Calculated properties

TASK run on LiFeSn2O6 (space group C2/c), (001) surface, 11.0 Å film (remark: not the ground state) finished: magnetization M = 0.50 Bohr magnetons per atom
HSE03 run on Sn1 Ti2 V1 (space group P4/mmm, #123), (110) surface, 4.7 Å thin film finished: magnetization M = 0.82 Bohr magnetons per atom
optPBE-vdW run on Nd1 S6 Y3 (space group P2₁/m, #11) finished: magnetization M = 0.30 Bohr magnetons per atom
BLYP run on Co1 Pd2 (space group Immm, #71) finished: magnetization M = 0.86 Bohr magnetons per atom
DFT-PBEsol run on Co1 Cu3 (space group P-6m2, #187), (11-20) surface, 7.5 Å thin film finished: magnetization M = 0.42 Bohr magnetons per atom
DFT (r2SCAN) run on Fe3Pt (space group P63/mmc), (10-10) surface, 11.2 Å film finished: magnetization M = 2.35 Bohr magnetons per atom
DFT (r2SCAN) run on Co2 Ti1 (space group Pnma, #62) (remark: doubtful) finished: magnetization M = 0.44 Bohr magnetons per atom
hybrid DFT (HSE06) run on Co1 Fe6 Mn1 Ni2 Pd2 (space group Pm, #6) finished: magnetization M = 2.16 Bohr magnetons per atom